DFT results

* orthorhombic ordered Sc₄Sn₀.₅Ge₁.₅N (Amm2): HSE (remark: doubtful: it includes the strain energy of another functional's geometry) formation energy -1.17 eV per atom
* trigonal GaSc₄YN₆ (P3m1): r²SCAN formation energy -1.77 eV per atom
* monoclinic SnPb₅STeSe₄ (Cm): GGA-PBEsol formation energy -0.48 eV per atom
* orthorhombic IrTa (Cmcm): MACE-MPA-0 (machine-learned potential) formation energy -0.58 eV per atom
* Au5InS4 (P-1): vdW-DF-C09 (remark: doubtful: it includes the strain energy of another functional's geometry) formation energy -0.05 eV per atom
* hexagonal AlZnY (P6₃/mmc): PET-OMat-S (machine-learned potential) formation energy -0.48 eV per atom
* MnBiO3 (Pm-3m): WC (remark: doubtful: it includes the strain energy of another functional's geometry) formation energy -1.38 eV per atom
* Hf10PdPt (C2/m): r²SCAN formation energy -0.23 eV per atom